free-standing (0001) film of 4 cation layers cut from hexagonal (P-3m1) La2O3, orientation referred to a 3.9 Å × 3.9 Å × 6.1 Å cell, 2×2 periodic cell, after adsorption of 3 H$_{2}$O per 53 Å² on each face
functional: LDA on r2SCAN+rVV10 geometries
remark: not checked against measurements; the film left that phase as it relaxed, and what it became depends on the search; the phase may yet survive in DFT
surface excess energy per unit area relative to the parent crystal and gaseous H$_{2}$O at 0 K, averaged over both sides: -0.589 J/m^2
energy relative to the bulk hexagonal (P-3m1) phase and free H2O at 0 K: -245.6 meV per cation

a parallel bilayer of SnS2 on HfS2 in AbC BcA stacking, sites lettered from the bottom, anions in capitals, strained to a common lattice
functional: rev-vdW-DF2
remark: not checked against measurements
theoretical VBM–CBM gap: 1.12 eV

an O vacancy with added S near the interface of amorphous Al2O3 on amorphous InGaZnO4, 1.5 Å into the amorphous InGaZnO4 from interface 1
functional: HISS
remark: one site in one model; the carrier is trapped on other atoms nearby; not checked against measurements
energy released on binding a free S atom, with the defect in charge state +1 both before and after: 3.32 eV
energy released on binding a free S atom, with the defect in charge state 0 both before and after: 4.90 eV
energy required to remove the S atom to a free atom, with the Fermi level at the CBM of amorphous InGaZnO$_{4}$: 4.90 eV

MoO(C$_{2}$H$_{4}$)Cl$_{2}$/Mo(110)
functional: rev-vdW-DF2
shortest Mo-Mo bond length at the adsorbate/surface interface: 2.49 Å
d(C_ads–Mo_surf), shortest: 2.23 Å
d(H_ads–Mo_surf), shortest: 2.07 Å
d(Cl_ads–Mo_surf), shortest: 2.60 Å
d(O_ads–Mo_surf), shortest: 2.08 Å
intramolecular C–H bond length of the adsorbed species: 1.15 Å